First-principles data

At the transition-state theory on HSE06-D3(BJ)//r2SCAN+rVV10 level, the reaction [C6H4N3]* + MoCl5 → Cl* + [C6H4N3]MoCl4 at a full inhibitor layer of benzotriazole (bound by benzotriazole + OH* → C6H4N3* + H2O; 2.1 per nm²) on a-SiO$_{2}$ (4.1 OH/nm²) (surface cell area 1.45 nm², p = 10 Pa) (remark: not checked against measurements; from a constrained structure, not a true saddle; one patch of a glass that a learned potential made; the slab has a lower form; with estimated vibrations) shows a log10 of the net rate per site in s⁻¹, ignoring competing reactions (250 °C) of -11.4, a log10 of the net rate per site in s⁻¹, ignoring competing reactions (400 °C) of -9.1 and a log10 of the net rate per site in s⁻¹, ignoring competing reactions (550 °C) of -7.5.
According to transition-state theory on optB88-vdW//r2SCAN+rVV10, the reaction HfCpCl3 → Hf(C5H5)Cl2* + Cl* (HfCpCl3 = trichloro(cyclopentadienyl)hafnium) at a full inhibitor layer of acetylacetone (enol) (bound by Hacac → C5H7O2* + ½ H2; 2.7 per nm²) on clean (110) surface of tungsten (surface cell area 1.48 nm², p = 10 Pa) (remark: not checked against measurements; from a constrained structure, not a true saddle; the product can fall back, so it assumes a further step that takes 1 s; with estimated vibrations) has a log10 of the net rate per site in s⁻¹, ignoring competing reactions (150 °C) of -28.4, a log10 of the net rate per site in s⁻¹, ignoring competing reactions (250 °C) of -25.8 and a log10 of the net rate per site in s⁻¹, ignoring competing reactions (350 °C) of -24.0.
According to transition-state theory on optB88-vdW//r2SCAN+rVV10, the reaction O-H* + MoO2Cl2 → O-MoO2Cl* + HCl at a full inhibitor layer of iodoethane (bound by EtI + H* → C2H5* + HI; 4.5 per nm²) on a-Al$_{2}$O$_{3}$ (7.2 OH/nm²) (surface cell area 1.11 nm², p = 10 Pa) (remark: not checked against measurements; a higher saddle may lie on the way; an unconfirmed saddle; one patch of a glass that a learned potential made; the separated products may be too high; the slab has a lower form; with estimated vibrations) has a log10 of the net rate per site in s⁻¹, ignoring competing reactions (250 °C) of 4.0, a log10 of the net rate per site in s⁻¹, ignoring competing reactions (400 °C) of 3.1 and a log10 of the net rate per site in s⁻¹, ignoring competing reactions (550 °C) of 2.5.
At the transition-state theory on r2SCAN+rVV10 level, the reaction MoO2(acac)2 → C10H13MoO6* + H* (by C-H scission; MoO2(acac)2 = bis(acetylacetonato)dioxomolybdenum) at a full inhibitor layer of acetylacetone (enol) (bound by Hacac → C5H7O2* + ½ H2; 3.3 per nm²), less one molecule per cell, on bare Mo(110) (1.54 nm² cell, gas at 10 Pa) (remark: not checked against measurements; assumes that the H is carried off; the inhibitors move aside, over an unknown barrier; with estimated vibrations) shows a log10 of the net rate per site in s⁻¹, ignoring competing reactions (150 °C) of 4.1, a log10 of the net rate per site in s⁻¹, ignoring competing reactions (250 °C) of 4.1 and a log10 of the net rate per site in s⁻¹, ignoring competing reactions (350 °C) of 4.1.